DFT results

When AgAlSe2 (chalcopyrite, I-42d) at ambient pressure is measured, a = 5.968, c = 10.77 Å (298 K) and the density is 5.07 g/cm³ (X-ray). With r2SCAN meta-GGA, we obtain for chalcopyrite AgAlSe₂ (at a pressure of 2 GPa) a length of lattice vector a of 5.951 Å, a unit-cell parameter c of 10.77 Å, a density of 5.096 g cm⁻³, a nearest-neighbor distance averaged over all atoms of 2.441 Å, a min. Se–1NN distance of 2.377 Å and a first-shell Se bond distance (max.) of 2.632 Å.
With HSE06 hybrid DFT, we obtain for Rh₂AuGe (P4/mmm) a frequency of the lowest Γ-point optical mode (negative values denote imaginary frequencies) of 25.24 cm^-1.
Calculations on La₃Ag (P4/mmm) with DFT (PBEsol) yield a B_0 of 34 GPa.
In experiments on unstrained MgGeN2 (Pna21), the density is 4.41 g/cm³ (X-ray density, X-ray powder diffraction). With r2SCAN meta-GGA, we obtain for MgGeN2 (P3m1) (-3% uniaxial strain along [0001]) a length of lattice vector a of 3.229 Å, a unit-cell parameter c of 5.192 Å, a density of 4.426 g cm⁻³, a nearest-neighbor distance averaged over all atoms of 1.867 Å, a min. N–1NN distance of 1.751 Å and a first-shell N bond distance (max.) of 2.093 Å.
Calculations on Li₂TiF₆ (P3̄1m) with GW (G0W0@HSE06) yield a computed electronic band gap of 9.50 eV.
Calculations on half-Heusler ZrRuTe with PET-MAD-S 1.6 (machine-learned potential) (remark: without LO-TO splitting) yield a highest phonon wavenumber at q = 0 (without LO–TO splitting) of 211 cm^-1.
Calculations on SrMg₂N₂ (P3̄m1) with r2SCAN meta-GGA yield a volume per atom of 14.3 Å³/atom.
Calculations on AgF₂H (P6₃/mmc) with DFT (PBEsol) yield a computed minimum vertical band gap of 1.438 eV.